First-principles data

Within r2SCAN+rVV10, antipolar orthorhombic (Pbca) Hf0.5Zr0.5O2 with La on 12.5% of the cation sites and compensating vacancies on 3.12% of the O sites (clamped to the polar phase's (001) plane at +2% biaxial strain, in its own lowest orientation, one quasi-random Hf14Zr14La4O62 cell) is found to have an O effective coordination number of 3.2 and an average bond length lav of O of 2.155 angstrom.
cation-codoped polar orthorhombic ZrO₂ containing La (6.25% of cation sites) and Nb (6.25% of cation sites) (epitaxially strained to the (001) plane of the polar phase at -2% biaxial strain, in its own lowest-energy orientation, single Zr₂₈La₂Nb₂O₆₄ SQS) was studied in r2SCAN+rVV10, where its O effective coordination number equals 3.3 and its average bond length lav of O equals 2.140 angstrom.
Pca2₁ Hf₀.₅Zr₀.₅O₂ with 3.12% Ba on cation sites, compensated by vacancies on 1.56% of O sites (epitaxially strained to the (001) plane of the polar phase at -2% biaxial strain, in its own lowest-energy orientation, single Zr₁₆Hf₁₅BaO₆₃ SQS) was studied in r2SCAN+rVV10, where its O effective coordination number equals 3.3 and its average bond length lav of O equals 2.134 angstrom.
Sr-substituted Pbca Hf₀.₅Zr₀.₅O₂ (antipolar orthorhombic), Sr/(all cations) = 6.25%, compensating O vacancy site fraction = 3.12% (epitaxially strained to the (001) plane of the polar phase at -2% biaxial strain, in its own lowest-energy orientation, single Hf₁₅Zr₁₅Sr₂O₆₂ SQS) was studied in r2SCAN+rVV10, where its O effective coordination number equals 3.3 and its average bond length lav of O equals 2.134 angstrom.